First-principles data

formula & space group & system & theory & remark & smallest platinum–platinum separation at maximum stress between atoms that were neighbours at zero strain [Å] & max. Pt-Pt interatomic distance at max. stress (zero-strain neighbor list) [Å] & smallest platinum–silicon separation at maximum stress between atoms that were neighbours at zero strain [Å] & longest Pt-Si distance at maximum stress among pairs that are neighbours in the undeformed lattice [Å] & smallest silicon–silicon separation at maximum stress between atoms that were neighbours at zero strain [Å] & max. Si-Si interatomic distance at max. stress (zero-strain neighbor list) [Å] \\
\hline
PtSi & Pnma & MnP-type structure, axes b < a < c, in tension along [001], other stresses relaxed & r²SCAN & in r2SCAN the structure is unstable, or nearly so, even before it's strained & 2.79 & 3.21 & 2.45 & 2.71 & 2.88 & 2.88 \\